{"formula": "shorted ferroelectric capacitor with P4mm KNbO3(001) meeting the terminal Ni plane of NiAl(001) at both interfaces", "case": "16 cation planes thick, ending in NbO2 below and KO above, CsCl-type NiAl strained to fit the film, abrupt single-domain model, polarized toward the top interface, reached by spontaneous reversal from the opposite polarity", "xc": "LDA on r2SCAN+rVV10 geometries", "remark": "the same calculation in HSE06 missed its lab check; sensitive to the k-mesh; carriers spilled into the film in r2SCAN+rVV10, so barriers and fields reflect a pinned band edge, not the interface", "E_C − E_F at the interface that the polarisation points away from [eV]": -0.08, "electron barrier Φ_e at the interface with positive bound polarization charge [eV]": -0.18, "hole barrier Φ_h at the interface with negative bound polarization charge [eV]": 1.60, "Schottky barrier for holes Φ_Bp (P toward the contact) [eV]": 1.70}
{"formula": "a bilayer of α-In2Se3-type In2Te3 (fourfold side down) sliding from AbBcA BaAcB to AbBcA CbBaC stacking", "case": "sites lettered from the bottom, anions in capitals", "xc": "r2SCAN+rVV10", "remark": "a layer's own planes slip at some shifts, so it may keep its form only by symmetry", "a (fixed at the monolayer value) [Å]": 4.324}
{"formula": "β-Si3N4(0001) surface with 6.0 OH and 6.0 NH groups per nm²", "case": "surface O atom (bonded to Si, and to Al of the adsorbate; accepting an H bond from N; 0.1 Å below the adsorbate-free surface's top heavy atom) beside intact adsorbed AlMe2Cl, coverage 0.67 per nm²", "xc": "PBEsol ΔSCF on r2SCAN+rVV10 geometries", "remark": "its lab check passed, but had no case like this; the surface is metastable, as it has a lower form; a bond of the surface opens", "binding energy E_b of the oxygen 1s level with respect to the vacuum level of the surface without adsorbates (calibrated to one measured line) [eV]": 536.37}
{"formula": "(110) slab in vacuum with 4 cation layers cleaved from bulk α-PbO2-type TiO2 (space group Pbcn)", "case": "indexed on a 4.5 × 5.5 × 4.9 Å cell, with 3 H2O taken up on each face per 35 Å² cell", "xc": "PBEsol on r2SCAN+rVV10 geometries", "remark": "not checked against measurements; these methods wrongly put other TiO2 phases below rutile", "relative energy (bulk P42/mnm rutile plus free H2O at 0 K taken as zero) [meV per cation]": -146.0, "energy of the parent bulk crystal relative to bulk rutile (P42/mnm) [meV per cation]": -23.0}
{"formula": "isolated Al adatom on Ag(111) under 3% biaxial compressive strain", "xc": "r2SCAN+rVV10", "remark": "not checked against measurements", "minimum activation energy for surface diffusion by hopping [eV]": 0.057, "E_exch, barrier for swapping with a top-layer atom [eV]": 0.638}
{"formula": "non-crystalline In–Ga–Zn oxide with [In]:[Ga]:[Zn] = 4:2:3", "case": "In atom (bonded to 5 O; 3.19 Å from the defect) at an O vacancy with one H 2.8 Å away (charge -1; as H on metal; the missing O was bonded to 3 In; the metals nearest to the vacant site are In at 1.9 Å, In at 2.0 Å, In at 2.5 Å, In at 3.1 Å and In at 3.2 Å)", "xc": "DFT (r2SCAN)", "remark": "not checked against measurements; a learned potential made the glass; metals trap two of the electrons, and in HSE06 such forms are almost never as stable as charge +1; without the cell's charged background, about 0.2 eV higher per unit of positive charge; with the core hole its sign may differ", "initial-state contribution to the In 1s binding energy shift from the average over In atoms in the defect-free film [eV]": 0.10, "defect-induced initial-state shift in the In 1s binding energy of the same atom [eV]": 0.15}
{"formula": "a-In-Ga-O (cation ratio In:Ga = 2:1)", "case": "O atom (neighbours Ga at 1.90 Å (which has 6 O), Ga at 1.93 Å (5 O), In at 2.06 Å (6 O)), defect-free, quenched sample 2, 1 eV broadening, energy scale calibrated to ZnO's measured peak", "xc": "LAK with a full core hole on r2SCAN geometries", "remark": "not checked against measurements; a learned potential made the glass", "O K-edge absorption cross section at the 1st of 3 peaks [Mb]": 0.95, "O K-edge absorption cross section at the 2nd of 3 peaks [Mb]": 0.76, "O K-edge absorption cross section at the 3rd of 3 peaks [Mb]": 0.82}
{"formula": "wurtzite AlN", "sg": "No. 186", "case": "Zn-Zn pair (Zn_Al–Zn_Al), charge -1, spin 1/2, about Cs symmetry, nucleus: N with 4 Al at 1.88 to 1.90 Å, 2.95 Å from the atom with the most spin, mean of 2 alike", "xc": "PBEsol on HSE06 geometries", "¹⁴N isotropic hyperfine coupling constant [MHz]": 0.52, "nitrogen-14 anisotropic hyperfine parameter (A∥ − a)/2 [MHz]": 1.04, "¹⁴N NQCC [MHz]": 0.15, "net unpaired spin inside the atomic Voronoi polyhedron [electrons]": 0.018}
{"formula": "Mo(CO)6 on Si(100)(2×1) with a single NH2 and a single H on each dimer, the NH2 groups aligned on one side of the row", "case": "coverage 0.85 per nm², intact", "xc": "ωB97M-V//r2SCAN+rVV10", "remark": "not checked against measurements", "adsorption energy, defined as E(adsorbate/surface) − E(surface) − E(free adsorbate) [eV]": -0.59}
{"formula": "amorphous In-Zn oxide (In:Zn = 1:3)", "case": "nearest metal to an H on metal at an O vacancy holding one H (charge +1)", "xc": "r2SCAN ΔSCF", "remark": "not checked against measurements; a learned potential made the glass; some sites aren't minima in HSE06; some sites include a lasting rearrangement of the glass", "1σ of the Zn 2p CLS (N = 20 sites with Zn as that atom) [eV]": 0.22}
{"formula": "aqueous conversion of [Ge(C2H2O3)(OH)4]²⁻ (octahedral, singlet, ligand bound by 1 alcohol O and 1 carboxyl O) to [Ge(C2H2O3)(OH)4]²⁻ (trigonal bipyramidal, singlet, ligand bound by 1 alcohol O)", "case": "ligand, in any protonation state: glycolate", "xc": "PBE0-D3(BJ)/SMD//B3LYP-D4 with no outer waters", "remark": "not checked against measurements", "ΔG° at 25 °C [kJ mol⁻¹]": 9.1}
{"formula": "Zn2SnO4 (P4122), with 12.5% of Sn replaced by Ge (1.5 × 10^21 cm^-3)", "case": "periodic array of neutral dopants, at the undoped r2SCAN lattice, no spin-orbit coupling", "xc": "TASK on r2SCAN geometries", "remark": "not checked against measurements", "CB velocity ratio (doped/undoped, corrected for zone folding, at the E_F expected for 1 e⁻ per dopant)": 1.01, "unfolded CB spectral weight at E_F assuming 1 e⁻ per dopant [%]": 99, "fraction of conduction-band weight on germanium at the level one electron per dopant would fill to [%]": 2.1, "host CB weight on the substitution site before doping (at E_F for one electron per dopant) [%]": 3.1}
{"formula": "interstitial oxygen in amorphous indium gallium zinc oxide (In:Ga:Zn = 1:1:4)", "xc": "HSE06 (relaxed in HSE06)", "remark": "a learned potential made the glass; not checked against measurements; it may sooner change its charge at some sites; a lower hop is often missed", "standard deviation over sites of the lowest single-hop barrier (charge -2, the spare oxide ion moves on) [eV]": 0.23}
{"formula": "anatase-type TiO2 doped with 1 Ti-site Pb and 2 O-site F per 16 formula units", "case": "lowest arrangement found, stress-free, space group P-4m2, the ideal anatase cell's axes a ≤ b", "xc": "DFT-LDA", "remark": "not checked against measurements", "cell parameter a [Å]": 3.746, "b [Å]": 3.746, "cell length c [Å]": 9.968, "cell volume divided by the number of formula units [Å3]": 34.97}
{"formula": "non-crystalline In–Ga–Zn oxide with [In]:[Ga]:[Zn] = 1:3:2", "case": "Zn atom (bonded to 4 O at 1.92 to 2.15 Å), defect-free, quenched sample 6", "xc": "DFT (r2SCAN)", "remark": "such values missed their lab check; a learned potential made the glass; the sign means little, as η is near 1", "C_Q(⁶⁷Zn) [MHz]": 23.7, "quadrupolar asymmetry parameter η_Q": 0.97}
{"formula": "Si2H6 adsorbed on Si-terminated NbSi2(10-12) precovered with 16.9 Nb per nm²", "case": "1.53 nm² cell", "xc": "rev-vdW-DF2", "remark": "the surface itself rearranges; the layer rearranges into a lower form than its reference; an adsorbed state may be short-lived; it may split as it lands; the layer has a lower arrangement that the search missed; the layer is metastable", "d_min(Si–Nb), adsorbate Si to surface Nb [Å]": 2.63, "d_min(H–Nb), adsorbate H to surface Nb [Å]": 1.88, "longest Si–H bond in the adsorbed species [Å]": 1.88, "intramolecular Si–Si bond length of the adsorbed species [Å]": 2.47}
{"formula": "fragmentation of surface-bound Mo(NH3)(PF3) into surface-bound Mo(NH3) and PF3 on the (001) face of beta-Mo2N terminated by molybdenum and nitrogen", "xc": "optB88-vdW//rev-vdW-DF2", "remark": "this method puts whole depositions too far uphill", "reaction energy with each species adsorbed separately [eV]": -0.17}
{"formula": "non-crystalline In–Ga–Zn oxide with [In]:[Ga]:[Zn] = 2:1:1", "case": "O atom (neighbours Ga at 1.92 Å (which has 5 O), In at 2.06 Å (4 O), Zn at 2.07 Å (4 O), Zn at 2.08 Å (4 O); 3.68 Å from the defect) at an O vacancy holding one H (charge 0; as H on metal; the missing O was bonded to 3 In and 1 Zn; nearest metals In at 2.0 Å, In at 2.1 Å, In at 2.4 Å, Zn at 2.5 Å and Zn at 3.5 Å)", "xc": "HSE06 on r2SCAN geometries", "remark": "not checked against measurements; a learned potential made the glass; it may ionize in a larger cell; this form is never the stable one in HSE06", "isotropic hyperfine interaction constant of the ¹⁷O nucleus [MHz]": -47.8, "oxygen-17 principal hyperfine parameter A of smallest magnitude [MHz]": -37.7, "intermediate-magnitude principal value of the ¹⁷O hyperfine tensor [MHz]": -37.9, "¹⁷O HFC tensor principal value of greatest magnitude [MHz]": -67.7}
{"formula": "α-cristobalite SiO2(101) with a single-silanol density of 4.9 nm⁻²", "case": "reaction O-H* + ZnMe2 → O-ZnMe* + CH4 (first ligand exchange), 1.63 nm² cell", "xc": "r2SCAN+rVV10", "remark": "not checked against measurements", "reactant adsorption energy (negative if bound) [eV]": -0.58, "E_rxn (non-interacting reactants to non-interacting products) [eV]": -1.36, "reaction energy ΔE from non-interacting reactants to adsorbed products, desorption not included [eV]": -1.52, "desorption energy of the gas-phase product [eV]": 0.16}
{"formula": "reaction RuO(cymene)* → RuO* + cymene* on Ru(10-15)", "case": "cymene: p-cymene", "xc": "rev-vdW-DF2", "remark": "this method missed its lab check; a bond is so stretched that an adsorbate may be little more than its pieces", "intrinsic activation energy of the surface step, from the adsorbed reactant [eV]": 0.15}
{"formula": "alpha-Al2O3", "case": "Ge-Ge pair (Ge_Al–Ge_Al), charge 0, atom: Ge with 6 O at 2.04 to 2.39 Å, part of the defect", "xc": "PBEsol ΔSCF on r2SCAN geometries", "remark": "such values missed their lab check", "Ge 2p XPS chemical shift vs. Ge on the Al site (q = +1) [eV]": -2.33}
{"formula": "a-In-Zn-O (cation ratio In:Zn = 2:1)", "case": "Zn atom (neighbours O at 1.89, 1.96 and 1.97 Å; H at 1.73 Å; nearest metal In at 2.98 Å; 1.73 Å from the defect) at interstitial H (charge -1; as H on metal; nearest metals Zn at 1.7 Å, In at 2.1 Å, In at 2.2 Å, In at 3.0 Å and In at 3.0 Å)", "xc": "DFT (r2SCAN)", "remark": "such values missed their lab check; a learned potential made the glass; usually not the lowest form at this charge", "C_Q(⁶⁷Zn) [MHz]": 20.8, "quadrupolar asymmetry parameter η_Q": 0.49}
{"formula": "Ir(C2H4)2(acac) adsorbed on Ir(111) precovered with 15.5 Zn per nm²", "case": "1.61 nm² cell, acac: acetylacetonate", "xc": "rev-vdW-DF2", "q_ads (Bader) [e]": -0.07, "work function shift upon adsorption [eV]": -0.45, "ω_max of the adsorbate (harmonic) [cm-1]": 3102}
{"formula": "cubic Y2O3", "sg": "No. 206", "case": "Ni substituting for Y (Ni_Y), charge 0, spin 1/2, on the Y site with 6 O at a mean 2.28 Å, about Ci symmetry, nucleus: Y with 6 O at 2.24 to 2.34 Å, 3.4 Å from the atom with the most spin, mean of 2 alike", "xc": "hybrid DFT (HSE06)", "remark": "hardly checked against measurements for such a metal; the isotropic part lacks core polarization", "⁸⁹Y hyperfine A-tensor eigenvalue of smallest magnitude [MHz]": -0.66, "⁸⁹Y HFC principal value (middle in magnitude) [MHz]": -1.05, "largest-magnitude principal value of the ⁸⁹Y hyperfine tensor [MHz]": -1.39}